{"compound": "InAlSb₂", "space_group": "Cm, monoclinic", "system": "+2% uniaxial strain parallel to [010]", "method": "DFT (LDA)", "density of states N(E) averaged over approximately EF ± 0.4 eV [states/eV per atom]": 0.530}